Computed values

AlInP2 (110) surface (space group I-42d, No. 122), d_slab = 6.0 Å
functional: N12
conduction band minimum below the vacuum level: 4.8 eV

Zr4CN (space group I4_1md, No. 109)
functional: PET-OMat-S (machine-learned potential)
E_f: -1.0 eV/atom

BaNaBO3 (space group C2/m, No. 12)
functional: GGA-PBEsol
E_f: -2.6 eV/atom

ZrCa6Se8 (space group Fm-3m, No. 225), Ca_i⁰ center, 30 atoms per supercell
functional: r2SCAN+D3(BJ)
remark: doubtful: the moment doesn't fit the electron count, so bands are partly filled on this k-mesh
net magnetic moment of the simulation cell (spin only): 1.768 μ_B
highest spin moment of any atom: 0.692 μ_B

ScZrSnC (space group P-6m2), N substituting for C, 1 in 8
functional: DFT-LDA
density of electronic states g(E) within roughly 0.4 eV on either side of the Fermi level: 0.345 states/eV per atom

PdHf2H2 (space group I4/mmm, No. 139)
functional: r²SCAN
lattice parameter a: 3.208 Å
cell parameter along the c axis: 12.12 Å
density: 12.39 g/cm3
average distance from each atom to its closest neighbor: 2.225 Å
shortest interatomic distance: 2.069 Å

Co7Ti4Ge6 (space group Im-3m, No. 229), Ga_Ge center, site fraction 1/12
functional: r2SCAN+rVV10
remark: doubtful: it includes the strain energy of another functional's geometry
ΔE_sub: 0.1 eV

MgGeO3 ilmenite, P_Mg center, site fraction 1/8
functional: LAK
net magnetic moment of the simulation cell (spin only): 1 μ_B
highest spin moment of any atom: 0.397 μ_B